Simulation summary

| Compound | Space group | Case | Functional | Result |
|---|---|---|---|---|
| FePd3Cu | Cmcm | (001) surface, 7.7 Å film | r2SCAN meta-GGA | DOS within ~0.2 eV of E_F 0.600 states/eV per atom; spin polarization near the Fermi level -56.80 %; maximum site-projected spin moment 3.603 Bohr magnetons |
| titanium vanadium nitride Ti4VN4 | I4/m | - | PBEsol+SOC | DOS within ~0.2 eV of E_F 0.474 states/eV per atom |
| HfCuSi2 | P4/nmm | (100) surface, 7.3 Å film | DFT-LDA | DOS within ~0.2 eV of E_F 0.561 states/eV per atom |
| In2CuAu3Sn3 | P3m1 | (11-20) surface, 6.9 Å film | DFT (PBEsol) | DOS within ~0.2 eV of E_F 0.535 states/eV per atom |
| titanium molybdenum antimonide Ti2MoSb | P4/mmm | (110) surface plane, slab thickness = 9.6 Å | optB88-vdW | DOS within ~0.2 eV of E_F 0.902 states/eV per atom |
| HfZrTaS6 | P312 | - | r²SCAN+D3(BJ) | DOS within ~0.2 eV of E_F 0.397 states/eV per atom |
| molybdenum arsenide Mo2As3 | P21/m | (100) surface plane, slab thickness = 12.0 Å | r2SCAN meta-GGA | DOS within ~0.2 eV of E_F 0.345 states/eV per atom |
| Ti4AgAl5 intermetallic | P4/mmm | (110) surface plane, slab thickness = 8.0 Å | r2SCAN meta-GGA | DOS within ~0.2 eV of E_F 0.824 states/eV per atom |
| zirconium titanium germanide ZrTi6Ge4 | R-3m | (0001) surface plane, slab thickness = 7.0 Å | r2SCAN meta-GGA | DOS within ~0.2 eV of E_F 1.248 states/eV per atom |
| Au2Ag | Cmcm | (100) surface, 8.2 Å film | DFT (PBEsol) | DOS within ~0.2 eV of E_F 0.300 states/eV per atom |
| Sr6Rh2Ag intermetallic | P-31m | (11-20) surface plane, slab thickness = 3.7 Å | DFT (PBEsol) | DOS within ~0.2 eV of E_F 0.818 states/eV per atom |
| RuCo2Ni intermetallic | R3m | (11-20) surface plane, slab thickness = 5.1 Å | r2SCAN meta-GGA | DOS within ~0.2 eV of E_F 0.993 states/eV per atom; spin polarization near the Fermi level -19.83 %; maximum site-projected spin moment 2.098 Bohr magnetons |
| barium palladium silicide BaPdSi | P213 | (001) surface plane, slab thickness = 13.3 Å | r2SCAN meta-GGA | DOS within ~0.2 eV of E_F 0.477 states/eV per atom |
| Ta4Ru intermetallic | I4/m | (110) surface plane, slab thickness = 10.2 Å | DFT (PBEsol) | DOS within ~0.2 eV of E_F 1.060 states/eV per atom |
| scandium palladium aluminum silicide Sc3PdAl3Si2 | P-62m | - | OFR2 | DOS within ~0.2 eV of E_F 0.407 states/eV per atom |
| ZrCuSn intermetallic | P63mc | - | HSE06 hybrid DFT | DOS within ~0.2 eV of E_F 0.336 states/eV per atom |